Hf3Zr5N8 (R-3m), zirconium-site titanium (TiZr) (site 3 of 3), 1 in every 10 substituted by r²SCAN => ΔE_sub 0.35 eV
La9InAl2 (P4/mmm), Y substituting for La (site 3 of 4), 1 in 18 by AM05 => ΔE_sub 0.07 eV
MgHg3Se2Te2 (Cmm2), selenium-site arsenic (AsSe), 1 in every 8 substituted by HSE06 (remark: doubtful: it includes the strain energy of another functional's geometry) => ΔE_sub 1.85 eV
RhNiP (P4/nmm), Al substituting for Ni, 1 in 8 by r2SCAN+rVV10 => ΔE_sub 1.72 eV
famatinite-type Cu3SbSe4, antimony-site calcium (CaSb), 1 in every 4 substituted by r²SCAN => ΔE_sub -2.51 eV
Cu2GaAlSe4 (I-42m), aluminum-site cadmium (CdAl), 1 in every 5 substituted by HSE06 => ΔE_sub 1.61 eV
diarsenic triselenide (C2/m), arsenic-site gold (AuAs) (6-fold site), 1 in every 12 substituted by vdW-DF3-opt2 (remark: doubtful: it includes the strain energy of another functional's geometry) => ΔE_sub 0.91 eV
CrMn3S6 (R-3), manganese-site titanium (TiMn) (site 2 of 2), 1 in every 9 substituted by HSE06 => ΔE_sub -2.67 eV
Sr2CaAu2 (P4/mbm), Sc substituting for Ca, 1 in 6 by SevenNet-0 (machine-learned potential) => ΔE_sub 0.52 eV
In2Ga4P5As (R3), N substituting for P (next to 4 Ga), 1 in 10 by r²SCAN => ΔE_sub 1.61 eV
SrBi2O6 (P-31m), bismuth-site magnesium (MgBi), 1 in every 6 substituted by SCAN+rVV10 (remark: doubtful: it includes the strain energy of another functional's geometry) => ΔE_sub 0.43 eV
Y2Rh3Sn5 (P21), tin-site cadmium (CdSn) (site 5 of 5), 1 in every 20 substituted by PET-OMat-S (machine-learned potential) => ΔE_sub 0.93 eV
Rh3NiZn4 (P4/mmm), rhodium-site iridium (IrRh) (8-fold site), 1 in every 12 substituted by HSE06 (remark: doubtful: it includes the strain energy of another functional's geometry) => ΔE_sub 0.63 eV
HfZr3Sn2N2 (P3m1), zirconium-site titanium (TiZr) (site 1 of 3), 1 in every 12 substituted by optB88-vdW (remark: doubtful: it includes the strain energy of another functional's geometry) => ΔE_sub 0.27 eV
Rb2NaInI4 (P2/m), Tl substituting for In, 1 in 4 by PBEsol => ΔE_sub -0.42 eV
L10 NiFe (P4/mmm), iron-site silicon (SiFe), 1 in every 16 substituted by PET-OMat-S (machine-learned potential) => ΔE_sub -1.14 eV
VW (Pm-3m), vanadium-site molybdenum (Mo(V)), 1 in every 16 substituted by PET-OMat-S (machine-learned potential) => ΔE_sub -0.10 eV
Y4Pd2Ag (R-3m), palladium-site indium (InPd), 1 in every 8 substituted by r²SCAN => ΔE_sub 0.50 eV
NaCrF6 (Fm-3m), Sr substituting for Na, 1 in 4 by PBEsol => ΔE_sub -4.78 eV
YFeIrSi2 (I-4m2), Co substituting for Fe, 1 in 5 by r2SCAN+rVV10 => ΔE_sub -0.65 eV
CoPt3 (Pm-3m), Ni substituting for Pt, 1 in 24 by PET-OMat-S (machine-learned potential) => ΔE_sub -0.02 eV
SrZnOTe (P21), zinc-site cadmium (CdZn), 1 in every 8 substituted by MS0 (remark: doubtful: it includes the strain energy of another functional's geometry) => ΔE_sub 0.37 eV
Sr2AgGeSi2 (Fmmm), silicon-site carbon (CSi), 1 in every 8 substituted by HSE06 => ΔE_sub 2.68 eV
In4Al2N3P3 (Cm), phosphorus-site sulfur (SP) (next to 2 Al and 2 In), 1 in every 9 substituted by SevenNet-l3i5 (machine-learned potential) => ΔE_sub -1.34 eV
La3NbO7 (C2221), niobium-site tin (SnNb), 1 in every 4 substituted by PBEsol (remark: doubtful) => ΔE_sub 5.77 eV
CdAs2 (I4122), Bi substituting for Cd, 1 in 8 by MS-PBEl (remark: doubtful: it includes the strain energy of another functional's geometry) => ΔE_sub 1.34 eV
Sr3TiFe2O9 (P-3m1), iron-site ruthenium (RuFe), 1 in every 6 substituted by r2SCAN+rVV10 => ΔE_sub 0.70 eV
Zr4NbAu3 (P4/mmm), Pd substituting for Au (8-fold site), 1 in 12 by r²SCAN => ΔE_sub -0.11 eV
WRh3 (P63/mmc), tungsten-site palladium (PdW), 1 in every 6 substituted by PET-OMat-S (machine-learned potential) => ΔE_sub 1.48 eV
chalcopyrite silver indium ditelluride, silver-site lutetium (LuAg), 1 in every 8 substituted by vdW-DF2 => ΔE_sub -1.22 eV
Ba2ZrSnO6 (Fm-3m), tin-site gallium (GaSn), 1 in every 4 substituted by r2SCAN+rVV10 => ΔE_sub 2.07 eV
L21 MnCo2Ge, germanium-site platinum (PtGe), 1 in every 8 substituted by r2SCAN+rVV10 => ΔE_sub 1.22 eV